First-principles data

monoclinic Pd2GeSb [P21/c] was studied in r²SCAN, where its shortest Pd–Ge bond length equals 2.50 Å and its shortest Pd–Sb bond length equals 2.71 Å. Nd2USe5 [Pnma] was studied in r2SCAN+rVV10, where its shortest U–Se bond length equals 2.78 Å and its shortest Nd–Se bond length equals 3.02 Å. Within r²SCAN, orthorhombic BiRh3Te [Pmc21] is found to have a shortest Rh–Te bond length of 2.51 Å and a shortest Rh–Bi bond length of 2.60 Å. monoclinic In2MgBa2 [C2/m] was studied in r²SCAN, where its NN In–In separation equals 2.87 Å, its shortest Mg–In bond length equals 3.02 Å, its shortest Ba–Mg bond length equals 3.58 Å and its shortest Ba–In bond length equals 3.64 Å. Within r²SCAN, cubic SnRhMnTi [F-43m] is found to have a shortest Mn–Sn bond length of 2.74 Å, a shortest Ti–Mn bond length of 2.74 Å and a shortest Ti–Rh bond length of 2.74 Å. rhombohedral In3MnNa3S8 [R-3m] was studied in r²SCAN, where its shortest Mn–S bond length equals 2.42 Å, its shortest In–S bond length equals 2.61 Å and its shortest Na–S bond length equals 2.87 Å. Within r2SCAN+rVV10, monoclinic InSb2S4I [C2/m] is found to have a shortest Sb–S bond length of 2.59 Å, a shortest In–S bond length of 2.61 Å and a shortest Sb–I bond length of 3.38 Å. Within r²SCAN, orthorhombic Al4SrBa [Imm2] is found to have a NN Al–Al separation of 2.79 Å, a shortest Sr–Al bond length of 3.27 Å and a shortest Ba–Al bond length of 3.34 Å. rhombohedral In2Sr4Ba [R-3m] was studied in r²SCAN, where its shortest Sr–In bond length equals 3.46 Å and its shortest Ba–Sr bond length equals 3.83 Å. Within r²SCAN, La2MnCuAs2O2 [P-4m2] is found to have a shortest La–O bond length of 2.38 Å, a shortest Cu–As bond length of 2.49 Å and a shortest Mn–As bond length of 2.49 Å. Within r2SCAN+rVV10, triclinic TlH2I4 [P1] is found to have a shortest H–I bond length of 1.63 Å and a shortest Tl–I bond length of 2.80 Å. orthorhombic NaSnHPO4F [Pnma] was studied in r2SCAN+rVV10, where its shortest H–O bond length equals 0.98 Å, its shortest P–O bond length equals 1.51 Å, its shortest Sn–F bond length equals 2.04 Å and its shortest Na–F bond length equals 2.23 Å.